DFT results

Formula; System; Functional; Remark; Energy of the final state relative to the neutral passivated site alone and an electron at the conduction edge of Si [eV]
near-interface Si dangling-bond defect backed by one Si and two O in SiO2 on Si(001) (model 2); 0.9 Å into the amorphous SiO2 from interface 1, total charge -1, reaction: Si-H → bare Si + H in a nearby bond; DFT-r2SCAN; "one path at one site in one model; the bonds that change differ from those named; the same calculation in HSE06 missed its lab check"; 2.82